{"formula": "cubic Ge", "sg": "No. 227", "case": "substitutional Co on the Ge site at the 90° Shockley partial dislocation, Burgers vector 1/6⟨112⟩, line along ⟨110⟩, glide plane (111), core structure: glide set, with the double-period reconstruction, one defect per 16.1 Å of line", "xc": "r2SCAN", "distance from Co to its nearest atom (at the core, charge -1) [Å]": 2.31, "Löwdin charge of Co (at the core, charge -1) [e]": 0.76, "Hirshfeld moment of Co (at the core, charge -1) [μB]": 1.80, "distance of its best site from the core's centre (charge -1) [Å]": 0.7, "excess Voronoi volume of its best site in the clean core (charge -1) [%]": 2.6}